Simulation summary

Within DFT (PBEsol), a (11-20)-oriented BaPPd surface [P-6m2, No. 187] (6.2 Å film) is found to have a work function φ of 3.01 eV. A neutral gallium antisite on the titanium site in GaNi2Ti2 [P4/mbm, No. 127] (30-atom cell) was studied in r2SCAN meta-GGA, where its density of states N(E) averaged over approximately EF ± 0.4 eV equals 0.606 states/eV per atom. Within TASK, a neutral Sn-on-Zr antisite in SnZrCl6 [R-3] (32-atom cell) is found to have a theoretical largest spacing between adjacent energy levels near the Fermi level of 2.301 eV and a theoretical ε(lowest unoccupied) − ε(highest occupied) of 2.301 eV. Within HSE06 hybrid DFT, a (1 0 0)-oriented AgBr4ClPb2 surface [C2/m, No. 12] (17.8 Å film) is found to have a theoretical band gap Eg of 3.02 eV.